We ran PBEsol on Sc4ZrNi5 (space group P4/mmm, tetragonal) (+4.5% [001]/[100] shear strain) and found that its density of states within about 0.2 eV of the Fermi energy is 0.815 states/eV per atom, its energy difference ΔE with respect to the unstrained lattice is 5.012 meV per atom and its τ_shear is 2.273 GPa. We ran r2SCAN+D3(BJ) on ScSbSeTe2 (space group R3m, rhombohedral) and found that its harmonic average of the effective mass of holes over crystal directions is 0.402 m_e, its G_H is 23.24 GPa, its modulus of elasticity (Hill average) is 57.36 GPa, its single-crystal elastic constant C11 is 82.84 GPa and its single-crystal elastic constant C12 is 23.42 GPa. When CdI2-type SiS2 (external pressure of 2 GPa) is calculated with HSE06+D3, the electron band mass is 0.36 m_e. We ran PBEsol+DMFT on Co2BiCu2In (space group P3m1) and found that its calculated bandgap energy is 0.00 eV.